DFT results

A Ca atom occupying an Al lattice site complexed with a N monovacancy (CaAl–VN) in wurtzite aluminium nitride (charge -1, spin 1/2, about C1 symmetry, nucleus: Al with 3 N at 1.88 to 1.92 Å, with the most spin) was studied in r2SCAN on HSE06 geometries (remark: the isotropic part lacks core polarization), where its isotropic hyperfine parameter a for ²⁷Al equals 397 MHz and its ²⁷Al anisotropic hyperfine constant b (A∥ = a + 2b) equals 26.9 MHz.

Na on Al's site in alpha-Al2O3 (R-3c) (charge -1, spin 1/2, about C1 symmetry, nucleus: Al with 6 O at 1.81 to 2.04 Å, 1.88 Å from the atom with the most spin) was studied in r2SCAN on HSE06 geometries (remark: the isotropic part lacks core polarization), where its isotropic hyperfine parameter a for ²⁷Al equals -21.0 MHz and its ²⁷Al anisotropic hyperfine constant b (A∥ = a + 2b) equals 0.63 MHz.